Within SevenNet-0 (machine-learned potential), the (001) surface of TiSe (Pnma) (6.2 Å film) is found to have a γ_surf of 0.5 J m⁻².
Within Stillinger-Weber (force field), Zn2STe (P3m1) is found to have a V/N of 24 Å^3/atom.